DFT results

crystal & case & method & remark & result \\
\hline
O vacancy with added 2 H near the interface of SiO2 on Si(001) (model 2) & a-SiO$_2$ side of interface 1, d = 1.4 Å & DFT-HSE06 & one site in one model; a metastable level; the passivant doesn't stay bonded at the defect; this method missed its lab check & thermodynamic transition level ε(+2/+1) relative to the Si valence band maximum 0.61 eV \\
O vacancy close to the Si(001)/HfSiO$_4$ interface & in HfSiO$_4$ (amorphous), 0.8 Å away from its boundary with the upper (001) side of the Si slab, interface no. 1, site with 2-fold silicon coordination & TASK & one site in one model; one charge is only metastable; a nearby site is lower; a lower state of another sort isn't counted; a lower structure may be missing; the same calculation in HSE06 missed its lab check & thermodynamic transition level ε(+2/+1) relative to the Si valence band maximum -0.32 eV; thermodynamic transition level ε(+2/0) relative to the Si valence band maximum -0.71 eV \\